C2H2BClF3N in P-1, at 1.5 GPa by mTASK (remark: doubtful) => hole mass (harmonic mean over directions) 5.849 m_e
ordered TiS<sub>1.5</sub>Te<sub>0.5</sub> in P3m1, No. 156, under 4 GPa by rVV10 => density of states within about 0.2 eV of the Fermi level 0.384 states/eV per atom
LaCoH<sub>6</sub> in R-3m, No. 166 by r2SCAN => volume 8.4 Å³/atom
Rh<sub>3</sub>Ni<sub>3</sub>Ru<sub>2</sub>Al<sub>8</sub> in P4/mmm, No. 123 by PET-OMat-S (machine-learned potential) => energy of formation -0.83 eV/atom